Calculated properties

LiGe2As3O12 (space group R-3c) by HSE06 => computed direct gap Eg^dir 4.34 eV, computed Eg (with SOC) 4.34 eV
Ac3Sb2N (space group Pnma) by r2SCAN+rVV10 => crystal density 7.69 g cm⁻³, energy relative to competing phases -14 meV per atom, cohesive energy 5.12 eV/atom
NiBaC2 (space group P4/mmm) by r2SCAN => volume per atom 21 Å3/atom
GdRbO2 (space group R-3m) by r2SCAN => maximum local magnetic moment 6.87 μ_B, saturation magnetization 0.00 T, energy by which FM order is favored over the best competing order -4 meV per magnetic atom